Computed values

Calculations on CH2CC on O-precovered Ru(0001) (3.9 O/nm²) (simulation cell of 1.02 nm² in the surface plane) with r²SCAN+rVV10//rev-vdW-DF2 (remark: the same calculation in rev-vdW-DF2 missed its lab check on clean surfaces) yield a formation energy (against CH4(g) and H2(g)) of 3.83 eV and a change in adsorption energy from the clean surface (positive if weaker) of 0.57 eV.
Calculations on an antiparallel bilayer of HfS2 in AbC CbA stacking (under a vertical pressure of 1 GPa, sites lettered from the bottom, anions in capitals) with LDA (remark: not checked against measurements) yield an energy (enthalpy) relative to AbC AcB stacking of 78.52 meV per unit cell and an interlayer spacing between the facing atomic planes of 3.219 Å.
Calculations on an O vacancy with added F near the interface of amorphous HfO2 on amorphous SiO2 (0.3 Å into the amorphous HfO2 from interface 1) with TASK (remark: one site in one model; a metastable level in HSE06; the same calculation in HSE06 missed its lab check) yield a transition level above valence band of amorphous HfO2 (0/-1) of 1.99 eV.
Calculations on an O atom (bonded to 4 Zn; 3.87 Å from the defect) at an O vacancy holding two H (charge +2; as one H on metal and a hydroxyl; the missing O was bonded to 2 In and 2 Zn; nearest metals Zn at 1.8 Å, Zn at 2.3 Å, In at 2.5 Å, In at 2.6 Å and Zn at 2.8 Å) in a-In-Zn-O (cation ratio In:Zn = 1:3) with LAK on r²SCAN geometries (remark: such values missed their lab check; a learned potential made the glass) yield a quadrupole coupling C_Q of ¹⁷O of -1.78 MHz.